Q: What does PBE+D3 give for ordered CdS0.5Se0.5 [R3m] (+0.5% biaxial strain parallel to (0001))?
A: The calculated bandgap is 0.66 eV.

Task: estimate the r²SCAN+rVV10 result for SeS [P2] (4.5 GPa).
Answer: calculated bandgap 0.51 eV

Q: What does PBE give for Ta2NbCrN4 (tantalum niobium chromium nitride) [P3m1] (+3.6% biaxial strain parallel to (0001)) (remark: doubtful)?
A: The volume is 12.8 A^3/atom.

Q: What does r²SCAN+rVV10 give for ZrPbS (zirconium lead sulfide) [P4/nmm]?
A: The calculated bandgap is 0.00 eV.

Task: estimate the r2SCAN result for Y4InN5 (yttrium indium nitride) [R-3m].
Answer: enthalpy of formation -1.57 eV per atom

Q: What does PBEsol give for ordered Hf0.25Ti0.25Zr0.5O2 [P-1] (+1.5% biaxial strain parallel to (001))?
A: The calculated smallest valence-to-conduction band gap at the same k-point is 2.463 eV.

Q: What does PET-MAD-S 1.6 (machine-learned potential) give for Y5Al2N7 (yttrium aluminum nitride) [R-3m]?
A: The minimum optical phonon frequency ω_min at the Γ point (imaginary modes negative) is -186.4 cm^-1.

Task: estimate the r2SCAN result for Mo6TlTe8 (molybdenum thallium telluride) [R-3].
Answer: theoretical density 7.586 g/cm³, average nearest-neighbor distance 2.757 Å, lattice parameter along the a axis 10.24 Å, c 13.02 Å and average first-shell bond length around the Te site 2.819 Å

Q: What does PET-OMat-S (machine-learned potential) give for MoVC2 (molybdenum vanadium carbide) [R-3m]?
A: The B_0 is 288 GPa.

Q: What does r2SCAN give for K3CoV2O8 (potassium cobalt vanadium oxide) [C2/m]?
A: The magnetic moment per atom is 0.28 Bohr magnetons per atom.

Task: estimate the PBEsol result for TiGe (titanium germanide) [P4/nmm].
Answer: enthalpy of formation -0.50 eV per atom

Q: What does PBE give for PbLa2TiO6 (lead lanthanum titanium oxide) [R-3]?
A: The theoretical density is 6.786 g/cm³, the average nearest-neighbor distance is 2.125 Å, the lattice parameter along the a axis is 6.129 Å, the c is 14.19 Å and the average Pb-site bond length (6 nearest neighbors) is 2.533 Å.

Task: estimate the LDA result for ordered In0.5Ga0.5P0.5As0.5 [R3m] (-1.2% biaxial strain parallel to (0001)).
Answer: lattice strain perpendicular to the (0001) planes 0.677 %

Task: estimate the PBEsol result for ordered Mg1.5Cd1.5P2 [P-42m].
Answer: minimum optical phonon frequency ω_min at the Γ point (imaginary modes negative) -50.48 cm^-1

Task: estimate the PBEsol result for defect chalcopyrite Ga2HgS4 (uniaxial strain ∥ [001]: -1%).
Answer: static dielectric constant ε_0 11.6

Q: What does PET-OMAD-S+D3(BJ) (machine-learned potential) give for ordered Sc0.6Ga0.4N [C2/m] (-0.75% biaxial strain parallel to (100))?
A: The volume is 10.2 A^3/atom.

Task: estimate the PBEsol result for SnZnTe2 (tin zinc telluride) [R-3m].
Answer: c13 42.81 GPa, c33 76.43 GPa and c44 30.14 GPa

Task: estimate the r2SCAN result for ordered Sc0.8In0.2N [C2/m] (+1% biaxial strain parallel to (001)).
Answer: m_e* 0.43 m_e

Task: estimate the SevenNet-0 (machine-learned potential) result for CrCl2 [Pnn2] (-1.6% biaxial strain in the (001) plane).
Answer: energy relative to the unstrained structure 1.493 meV atom⁻¹ and mean in-plane stress (negative in compression) -0.578 GPa

Q: What does MACE-MPA-0 (machine-learned potential) give for Sr3Nb2TiO9 (strontium niobium titanium oxide) [P-3m1] (uniaxial strain ∥ [0001]: +1.5%)?
A: The volume is 13.2 A^3/atom.

Task: estimate the HSE06@PBE result for defect chalcopyrite CdGa2S4 [I-4].
Answer: calculated smallest valence-to-conduction band gap at the same k-point 3.272 eV
When it is measured, the smallest direct gap is 3.44 eV (optical absorption).

Q: What does HSE06@PBE give for a freestanding sheet of BiSbSeTe2 (+0.5% equibiaxial in-plane strain) (remark: doubtful)?
A: The electron affinity is 4.02 eV.

Q: What does PBE give for SrRu2PbO6 (strontium ruthenium lead oxide) [P4/mmm] (2 GPa)?
A: The calculated bandgap is 0.00 eV.

Task: estimate the rSCAN result for ordered AlP0.75As0.25 [I-42m] (+1% biaxial strain parallel to (001)).
Answer: calculated bandgap 1.74 eV